Simulation summary

At the r²SCAN+rVV10 level, CoC4N2H4Cl2 (space group Cmmm) shows a convex hull distance ΔE_hull of 182 meV/atom, an atomisation energy per atom of 4.69 eV atom⁻¹ and a D_calc of 2.38 g/cc.
At the r²SCAN+rVV10 level, rhombohedral RbBiSeS (space group R3m) shows a magnitude of the Bi quadrupole coupling constant of 15.6 MHz, a highest-frequency Bi NQR line of 2.60 MHz, a principal component of the electric field gradient at the selenium site of -1.33 ×10²¹ V/m², an electric field gradient asymmetry η at the selenium nucleus of 0.00, a principal component of the electric field gradient at the sulfur site of -1.88 ×10²¹ V/m² and an electric field gradient asymmetry η at the sulfur nucleus of 0.00.
At the r²SCAN+rVV10 level, tetragonal Ba(O2)5 (space group P4/mcc) shows a pressure derivative of the band gap of 43.5 meV/GPa, a theoretical bandgap volume deformation potential αV of -1.44 eV, a theoretical change in the smallest direct energy gap per unit volumetric strain of -1.44 eV, a d ln M/d ln V of 0.46 and an inverse volume compressibility of 33.1 GPa.
According to r²SCAN+rVV10, monoclinic K2La6OsI12 (space group P2_1/c) has an average Bader charge of K of 0.87 e, an average Bader charge of La of 1.58 e, an average Bader charge of Os of -2.57 e and an average Bader charge of I of -0.72 e.
According to r2SCAN meta-GGA, hexagonal PrPdHg (space group P-62m) has a 450 nm reflectance of 45 %, a 550 nm reflectance of 51 %, a 633 nm reflectance of 51 % and a 650 nm reflectance of 52 %.
According to r2SCAN meta-GGA, tetragonal Ba2Mg3GaGe4 (space group P-4m2) has a number of 5p electrons per barium atom in filled states of 6.0, a centroid of the occupied Ba 5p PDOS (EF = 0) of -13.85 eV, a number of 4s electrons per gallium atom in filled states of 1.3, a centroid of the occupied Ga 4s PDOS (EF = 0) of -6.56 eV, a number of 4p electrons per gallium atom in filled states of 2.2 and a centroid of the occupied Ga 4p PDOS (EF = 0) of -3.96 eV.
According to r2SCAN meta-GGA, trigonal Mg2ZnP2 (space group P3m1) has a bulk elastic modulus of 71 GPa.
At the r2SCAN meta-GGA level, tetragonal CaBeAsF (space group P4/nmm) shows an average Bader charge of Ca of 1.59 e, an average Bader charge of Be of 1.58 e, an average Bader charge of As of -2.32 e and an average Bader charge of F of -0.86 e.
At the r2SCAN meta-GGA level, Tb2MnGa6 (space group Fm-3m) shows an unscreened plasma energy of the conduction electrons of 4.46 eV, an energy of the lowest plasmon mode of 14.46 eV, a solar absorptance of an opaque sample of 44 %, a light transmittance τv of a 10 nm layer of 19 % and a ⟨ε2^inter⟩ (800–2500 nm) of 27.
At the r²SCAN+rVV10 level, Cs2Sn2Se3 (space group P-1) shows a V/N of 38.1 Å³/atom.
At the r2SCAN meta-GGA level, monoclinic Mg2AgZn6 (space group C2/m) shows a 450 nm reflectance of 78 %, a 550 nm reflectance of 71 %, a 633 nm reflectance of 70 % and a 650 nm reflectance of 71 %.
According to HSE06 hybrid DFT, tetragonal Pb2UF8 (space group I4/mmm) has a highest U on-site moment magnitude within atom-centered spheres of 1.72 Bohr magnetons.
At the r2SCAN meta-GGA level, tetragonal Y3MgPd12 (space group P4/mmm) shows an interband ε2 at 0.5 eV of 32, an interband ε2 at 0.75 eV of 18, an interband ε2 at 1 eV of 18, an interband ε2 at 1.25 eV of 11, an interband ε2 at 1.5 eV of 11 and an interband ε2 at 2 eV of 15.
At the r2SCAN meta-GGA level, VNiRu2 (space group P4/mmm) shows a V/N of 12.6 Å³/atom.
According to r2SCAN meta-GGA, tetragonal ordered Mg7In0.5Ga0.5 (space group P4/mmm) has a bulk elastic modulus of 42 GPa.
At the r²SCAN+rVV10 level, rhombohedral Ba3Zr2S6 (space group R-3c) shows a N_5d(EF) of Ba in states/(eV·Ba atom) of 0.26, a N_4d(EF) of Zr in states/(eV·Zr atom) of 0.68 and a N_3p(EF) of S in states/(eV·S atom) of 0.039.